At the r²SCAN+rVV10 level, the AlAgTeS(010) surface in No. 9 (terminated by Ag over Te, from the bulk band edges) shows an EA of 3.75 eV. According to HSE06, the (101) surface of Li4NpO5 in I4/m (ending in Li over O, from the bulk band edges) has an EA of 2.08 eV. According to r2SCAN, the 6H-Ru₂ZnBa₃O₉(10-10) surface (terminated by half a plane of Ba₂Zn₂ over O, from the bulk band edges) has an EA of 2.84 eV. At the r²SCAN+U level, the MnBa₂TeO₆(110) surface in No. 225 (terminated by 2 O over Ba₂MnTeO₂, from the bulk band edges) shows an EA of 3.72 eV.